When In at the Si position in β-Si$_3$N$_4$ (defect charge -3, off-center In resembling an interstitial next to a vacancy, scattering by free carriers excluded, 1e20 defects per cm³, mean over crystal directions) is calculated with PBEsol (partly with r²SCAN force constants) + T-matrix and Boltzmann transport (remark: the same calculation in r2SCAN missed its lab check on dopants that give free carriers; the defect's scattering is probably a little low; this method makes the pure crystal's conductivity far too high), the lattice thermal conductivity at 200 K is 63.9 W/(m K), the lattice thermal conductivity at 400 K is 41.8 W/(m K) and the lattice thermal conductivity at 600 K is 32.2 W/(m K).

When a Zn atom (bonded to 4 O; 3.11 Å from the defect) at interstitial H (charge +1; as a hydroxyl; nearest metals In at 2.5 Å, Zn at 2.7 Å, In at 2.8 Å, Ga at 2.9 Å and In at 3.1 Å) in amorphous InGaZnO_x (In/Ga/Zn molar ratio 2/1/2) is calculated with DFT (r2SCAN) (remark: such values missed their lab check; a learned potential made the glass), the quadrupole coupling C_Q of ⁶⁷Zn is -9.6 MHz and the field-gradient asymmetry η is 0.33.

We ran DFT (r2SCAN) on an O atom (bonded to 2 In, 1 Ga and 1 Zn; 3.23 Å from the defect) at an O vacancy (charge 0; the missing O was bonded to 2 Ga and 1 Zn; nearest metals Ga at 2.1 Å, Ga at 2.4 Å, Zn at 2.6 Å, In at 3.6 Å and In at 3.6 Å) in underdense amorphous InGaZnO$_4$ of density 4.75 g/cm³ (remark: not checked against measurements; a learned potential made the glass; with the core hole its sign may differ) and found that its initial-state O 1s binding-energy shift (relative to its element's mean in the defect-free film) is 0.57 eV and its initial-state O 1s binding-energy shift (relative to the same atom without the defect) is -0.28 eV.

When a free-standing Hf$_{0.5}$Zr$_{0.5}$O$_2$ slab (parent phase: monoclinic P21/c, orientation: (100), cation layers: 6) (alternate-plane Hf/Zr ordering, ε$_{biaxial}$ = +3%, bare surfaces) is calculated with one-shot HSE06 on r²SCAN+rVV10 orbitals and geometries (remark: this method missed its lab check; the k-mesh can miss a band edge), the ionisation energy (from the bulk band edge, mean of both faces) is 8.54 eV.

When the W(C$_2$H$_5$)F$_4$* fragmentation step giving WF$_4$* + C$_2$H$_5$* on an W(110) slab is calculated with r²SCAN+rVV10//rev-vdW-DF2 (remark: this method puts whole depositions too far uphill), the reaction energy (each species adsorbed separately) is -0.85 eV.

When CHF$_3$ on Mo(110) with one threefold-hollow O per two surface Mo atoms in a (2×1) arrangement (undissociated, 0.89 molecules/nm²) is calculated with r²SCAN+rVV10 (remark: not checked against measurements), the adsorption energy (negative if bound) is -0.37 eV.

We ran HSE06 on r²SCAN geometries on an O atom (bonded to 4 In; 2.43 Å from the defect) at an O vacancy holding one H (charge -1; as H on metal; the missing O was bonded to 3 In; nearest metals In at 1.4 Å, In at 2.1 Å, In at 2.3 Å, Zn at 2.9 Å and Zn at 3.3 Å) in amorphous InGaZnO_x (In/Ga/Zn molar ratio 4/2/3) (remark: such values missed their lab check; a learned potential made the glass; it may ionize in a larger cell; metals trap two of the electrons, and in HSE06 such forms are almost never as stable as charge +1) and found that its quadrupole coupling C_Q of ¹⁷O is 3.54 MHz.

We ran transition-state theory on rev-vdW-DF2//r²SCAN+rVV10 (no better than guessing on published processes) on the initial uptake of tricarbonyl(trimethylenemethane)ruthenium after the inhibitor acetylacetone (enol) (100 Pa; a layer with a one-molecule gap in each cell wherever it stays) on bare Ru(0001) versus β-Si3N4(0001) with 6.0 OH and 6.0 NH per nm² (precursor at 10 Pa) (remark: this method missed its lab check on sticking probabilities; first steps on ideal surfaces, not a film's selectivity; the limits are for a further step that takes 1 s or no time; the slab has a lower form; this approach missed its lab check on selectivity; uptake on Ru(0001) is rough; uptake on hydroxylated Si3N4 may be too low) and found that its lower limit of log10 of the uptake rate on Ru(0001) over that on hydroxylated Si3N4 (250 °C) is 11.1, its lower limit of log10 of the uptake rate on Ru(0001) over that on hydroxylated Si3N4 (350 °C) is 9.3, its upper limit of log10 of the uptake rate on Ru(0001) over that on hydroxylated Si3N4 (250 °C) is 13.5 and its upper limit of log10 of the uptake rate on Ru(0001) over that on hydroxylated Si3N4 (350 °C) is 12.3.

When the reaction Mo(CO)6 → Mo(CO)5* + CO at a full inhibitor layer of methanethiol (bound by MeSH + OH* → CH3S* + H2O; 4.5 per nm²), less one molecule per cell, on a-Al$_2$O$_3$ slab with 7.2 surface OH per nm² (1.11 nm² periodic slab model) is calculated with HSE06-D3(BJ)//r²SCAN+rVV10 (remark: not checked against measurements; from a constrained structure, not a true saddle; one patch of a glass that a learned potential made; the slab has a lower form), the transition-state energy (relative to the separated reactants) is 1.62 eV and the activation barrier (from the adsorbed state) is 2.46 eV.

We ran r²SCAN on r²SCAN+rVV10 geometries on a surface Ir atom (bonded to 9 Ir, and to Ti of the adsorbate; 0.1 Å above the adsorbate-free surface's top heavy atom; one of 3 alike) beside the adsorbed product of the step TiCl3* → TiCl2* + Cl* (earlier: TiCl4 dissociates at its bond to Cl) on uncovered (111) face of iridium (surface coverage 0.98 nm⁻²) (remark: the product may have lower forms) and found that its Bader charge of Ir (ground state) is -0.35 e and its Bader charge of Ir (with the core hole, counting its charge) is -0.47 e.

When the reaction Hf(NMe2)4 → C8H23HfN4* + H* (by C-H scission; Hf(NMe2)4 = tetrakis(dimethylamido)hafnium) on bare Pt(111) (1.07 nm² cell) is calculated with r²SCAN+rVV10 (remark: this method missed its lab check on barriers; its electronic state is in doubt), the activation barrier (from the adsorbed state) is 0.75 eV and the transition-state energy (relative to the separated reactants) is -3.52 eV.

We ran ωB97M-V without VV10//ωB97X-D3(BJ) on gaseous As(SiH3)2 (name: bis(silyl)arsenic) (remark: not checked against measurements) and found that its mean static electronic polarizability is 13.7 Å³.

We ran r²SCAN with HSE06 band edges on Ce at the Y position in cubic Y$_2$O$_3$ (Wyckoff 8a site, 6-fold coordinated by O, mean neighbour distance 2.28 Å) (remark: not checked against measurements) and found that its zero phonon line (hole capture at charge 0) is 3.43 eV, its relaxation energy (hole capture at charge 0) is 1.10 eV, its mean phonon energy (hole capture at charge 0) is 62 meV, its lower bound on the Huang Rhys factor (hole capture at charge 0) is 17.7, its classical barrier to nonradiative capture (hole capture at charge 0) is 1.23 eV and its emission width at 300 K (hole capture at charge 0) is 0.67 eV.

We ran PW6B95-D3(BJ)//ωB97X-D3(BJ) on the gas-phase ligand exchange Ir(C2H4)2Cp + AlCl3 → Ir(C2H4)2Cl + AlCpCl2 (remark: not checked against measurements) and found that its reaction enthalpy at 298 K is 154.9 kJ/mol.

We ran DLPNO-CCSD(T)/CBS//B3LYP-D4 plus ωB97M-V/SMD solvation on the aqueous cleavage of the Si-Si bond of Si(OH)2F-SiH3 (a cluster model of silicon) by OH⁻ (3 further explicit waters, etchant at 1 mol/L, associative path) (remark: this method missed its lab check) and found that its Gibbs energy barrier at 25 °C (largest rise from the reactants or any minimum reached first) is 51.2 kJ/mol and its log10 of the Eyring rate per bond in s⁻¹ (25 °C, 1 mol/L of etchant) is 3.8.

We ran harmonic transition-state theory on RPBE//rev-vdW-DF2 on the reaction Ru(EtCp)(dmpd)* + O* → Ru(cyclo[C(CHCH3)CHCHCHCH])(dmpd)* + OH* on Ru(0001) precovered with 5.0 O per nm² (1.59 nm² cell, dmpd: 2,4-dimethylpentadienyl) (remark: no saddle, and the path may rise further; may be too fast, as any rise to the separated fragments isn't counted) and found that its log10 of the forward rate constant in s⁻¹ (200 °C, per site at unit coverages) is -4.2, its log10 of the forward rate constant in s⁻¹ (300 °C, per site at unit coverages) is -1.3 and its log10 of the forward rate constant in s⁻¹ (400 °C, per site at unit coverages) is 0.7.

We ran ωB97M-V/SMD//B3LYP-D4 with 12 explicit outer waters on the aqueous ligand substitution [VOF$_2$(OH)(H$_2$O)$_2$] + HF → [VOF$_3$(H$_2$O)$_2$] + H$_2$O (remark: not checked against measurements, and ωB97M-V/SMD's mean absolute error on binding constants is 1.8 log units; a species may have a lower form) and found that its log10 of the equilibrium constant at 25 °C is 1.7 and its standard Gibbs energy of reaction at 25 °C is -9.4 kJ/mol.

When the reaction Ti(CH3CH(CH2)CH3)F3* → Ti(CH3C(CH2)CH3)F3* + H* on Al-terminated γ-TiAl(110) is calculated with harmonic transition-state theory on optB88-vdW//rev-vdW-DF2 (remark: the same calculation in rev-vdW-DF2 missed its lab check on barriers; the barrier may be too low, as DFT didn't follow the whole path), the log10 of the forward rate constant in s⁻¹ (200 °C) is 8.8, the log10 of the forward rate constant in s⁻¹ (300 °C) is 9.5, the log10 of the forward rate constant in s⁻¹ (400 °C) is 10.1 and the log10 of the backward rate constant in s⁻¹ (300 °C, per site at unit coverages) is 9.8.

When a pair made of the P vacancy and the In vacancy in InP (charge -1, spin 1/2, about C3v symmetry, nucleus: In with 4 P at 2.55 to 2.58 Å, 4.06 Å from the atom with the most spin, mean of 3 alike) is calculated with r²SCAN on HSE06 geometries (remark: this charge is never the stable one; the isotropic part lacks core polarization; in a test radical the isotropic part was over 25% off the all-electron value), the isotropic ¹¹⁵In hyperfine coupling a is 48.6 MHz and the axial ¹¹⁵In hyperfine coupling b (A∥ = a + 2b) is 3.71 MHz.

When La solute atom at an Rh lattice site, coherent TB on (111), in Rh in Fm$\bar{3}$m, No. 225 is calculated with RPBE on r²SCAN geometries (remark: not checked against measurements), the segregation energy (on the site nearest the fault plane, negative if bound) is -0.035 eV and the segregation energy (on the lowest site near the fault, negative if bound) is -0.131 eV.

We ran PBEsol ΔSCF on r²SCAN geometries on Mg on Ga's site next to a vacancy of N in wurtzite GaN in P63mc (charge +2, atom: Mg with 3 N at 1.96 to 1.97 Å, part of the defect) (remark: such values missed their lab check, which had only other elements; the frozen core may make Mg's shifts 10 to 20% too large) and found that its core-level Mg 2p binding-energy shift (relative to Mg on Ga's site at charge -1) is 1.97 eV.

When an O vacancy in amorphous In-Ga oxide (In:Ga = 3:1) (180-atom sample no. 6) is calculated with r²SCAN + transition-state theory (remark: a learned potential made the glass; not checked against measurements; corrected for the glass's own relaxation), the log10 of the defect's diffusivity in cm²/s (at 300 °C, Fermi level at the conduction band minimum, with trapping at charge 0) is -11.6.

When the reaction O-H* + Mo(NtBu)2(NMe2)2 → O-Mo(NtBu)2(NMe2)* + HNMe2 (Mo(NtBu)2(NMe2)2 = bis(tert-butylimido)bis(dimethylamido)molybdenum) at a full inhibitor layer of butylphosphonic acid (bound by BuPO3H2 + OH* → PC4H10O3* + H2O; 3.4 per nm²), less one molecule per cell, on a-SiO$_2$ slab with 4.1 surface OH per nm² (1.45 nm² periodic slab model) is calculated with HSE06-D3(BJ)//r²SCAN+rVV10 (remark: not checked against measurements; a lower path may exist; one patch of a glass that a learned potential made; the slab has a lower form), the transition-state energy (relative to the separated reactants) is -0.12 eV and the activation barrier (from the adsorbed state) is 0.96 eV.

We ran hybrid DFT (HSE06) on a pair made of a H interstitial and F at the O position in monoclinic ZrO$_2$ in P2$_1$/c, No. 14 (charge +1, spin 1/2, on the O site with 3 Zr at a mean 2.09 Å, about C1 symmetry, nucleus: Zr with 6 O at 2.11 to 2.21 Å and 1 F at 2.23 Å, with the most spin) (remark: hardly checked against measurements for such a metal; this charge is never the stable one; much of the isotropic part may be the PAW potential's error; the isotropic part is numerically unsure by about 3 MHz; the orbital term is left out, and may be large; the isotropic part lacks core polarization) and found that its isotropic ⁹¹Zr hyperfine coupling a is 67.1 MHz.